First-principles data

Crystal	Space group	Theory	Result	measured
Mn2CaO4	Cmcm	r2SCAN+U+rVV10	mass density 4.81 g/cm3	Mn2CaO4 (marokite, Pbcm): density 4.64 g/cm³ (single crystal)
CrMn3S4	C2/c	r2SCAN	mass density 4.26 g/cm3; energy relative to the most stable decomposition products 58 meV per atom; cohesive energy 4.14 eV/atom; DOS at EF 0.04 per eV per atom	-